We ran r²SCAN on Zn$_{2}$V$_{3}$TiC$_{2}$ in No. 156 and found that its bulk modulus is 161 GPa.
We ran r2SCAN+rVV10 on PtNiSe$_{4}$ in No. 10 and found that its bulk modulus is 56 GPa.
When NaMg$_{2}$(SO$_{3}$)$_{2}$(OH)·H$_{2}$O in No. 2 is calculated with r2SCAN+rVV10, the bulk modulus is 51 GPa.
We ran r²SCAN on Cu2RhSn in P4/mmm and found that its bulk modulus is 164 GPa.
We ran r²SCAN on Sn$_{2}$PdRuSr in No. 129 and found that its bulk modulus is 87 GPa.
We ran r²SCAN on Ti2Ir6B in Fm-3m and found that its bulk modulus is 309 GPa.
We ran r²SCAN on CoMnB$_{2}$ in No. 31 and found that its bulk modulus is 259 GPa.
When InPd$_{2}$Ba$_{2}$ in No. 65 is calculated with r²SCAN, the bulk modulus is 42 GPa.